Computed values

Compound; System; Functional; Remark; Resonance frequency for phonon scattering [THz]
beta-silicon carbide; Pt on the C site, zero net charge; PBEsol (partly with r2SCAN force constants) + T-matrix; "not checked against measurements; from a small supercell, whose images affect the defect strongly"; 2.7